Calculated properties

A Co_{C} center in diamond (C) (charge -2, spin 3/2, about Td symmetry, nucleus: C with 4 C at 1.52 to 1.54 Å, 5.06 Å from the atom with the most spin, mean of 12 alike) was studied in PBEsol on HSE06 geometries, where its isotropic ¹³C hyperfine coupling constant equals 0.60 MHz, its anisotropic ¹³C HFC A_aniso (A∥ = A_iso + 2A_aniso) equals 0.28 MHz and its N↑ − N↓ in the atom's Voronoi cell equals 0.004 electrons. Within DD-PBE0 on HSE06 geometries, Mg on Si's site next to P on C's site in 4H-SiC (space group P63mc) (4H polytype, charge 0, spin 1/2, on the quasi-cubic site of C and the quasi-cubic site of Si, about Cs symmetry, nucleus: C with 3 Si at 1.85 to 1.88 Å and 1 Mg at 2.13 Å, with the most spin) is found to have an isotropic ¹³C hyperfine coupling constant of 41.5 MHz, an anisotropic ¹³C HFC A_aniso (A∥ = A_iso + 2A_aniso) of 47.5 MHz and a N↑ − N↓ in the atom's Voronoi cell of 0.496 electrons.